Task: estimate the r2SCAN result for LaCuZn2 (space group F-43m, no. 216).
Answer: real part ε1 of the complex permittivity for 633 nm light -14 and optical dielectric constant (imaginary part, 633 nm) 22

Task: estimate the r2SCAN+rVV10 result for Ag4Sn3Te8 (space group R-3m, no. 166).
Answer: real part ε1 of the complex permittivity for 633 nm light 9.5 and optical dielectric constant (imaginary part, 633 nm) 6.7

Task: estimate the r2SCAN result for ZrRhAu2 (space group I-4m2, no. 119).
Answer: real part ε1 of the complex permittivity for 633 nm light 15 and optical dielectric constant (imaginary part, 633 nm) 24

Task: estimate the r2SCAN result for Ag8In2Sn (space group C2/m).
Answer: real part ε1 of the complex permittivity for 633 nm light -17 and optical dielectric constant (imaginary part, 633 nm) 16

Task: estimate the r2SCAN result for W2Mn2Fe2GaAl (space group P-4m2, no. 115).
Answer: real part ε1 of the complex permittivity for 633 nm light 3.3 and optical dielectric constant (imaginary part, 633 nm) 25

Task: estimate the r2SCAN result for Sr2Cu3Zn5 (space group P-4m2, no. 115).
Answer: real part ε1 of the complex permittivity for 633 nm light -17 and optical dielectric constant (imaginary part, 633 nm) 12

Task: estimate the r2SCAN result for Mn2PtZn (space group F-43m).
Answer: real part ε1 of the complex permittivity for 633 nm light 0.86 and optical dielectric constant (imaginary part, 633 nm) 14

Q: What does r2SCAN give for Nb5RuPt4 (space group P4/mmm)?
A: The real part ε1 of the complex permittivity for 633 nm light is -6.4 and the optical dielectric constant (imaginary part, 633 nm) is 34.

Task: estimate the r2SCAN result for BaIr2 (space group P6/mmm, no. 191).
Answer: real part ε1 of the complex permittivity for 633 nm light 9.5 and optical dielectric constant (imaginary part, 633 nm) 16

Q: What does r2SCAN give for TiRhGe (space group Pnma, no. 62)?
A: The real part ε1 of the complex permittivity for 633 nm light is 3.8 and the optical dielectric constant (imaginary part, 633 nm) is 26.

Task: estimate the r2SCAN result for ZrGe (space group Cmcm, no. 63).
Answer: real part ε1 of the complex permittivity for 633 nm light 3.8 and optical dielectric constant (imaginary part, 633 nm) 19

Q: What does r2SCAN give for Pd4Au5Zn (space group P4/mmm)?
A: The real part ε1 of the complex permittivity for 633 nm light is -9.9 and the optical dielectric constant (imaginary part, 633 nm) is 15.